Calculated properties

r2SCAN+U run on Cr3Fe2O12 [R-3] finished: largest atomic moment = 3.98 μB, magnetisation = 0.00 T, lead of parallel spins over the best other order = -8 meV per magnetic atom
r2SCAN+rVV10 run on Ag2MgTe2 [Fdd2] finished: net magnetic moment = 0.00 μB/atom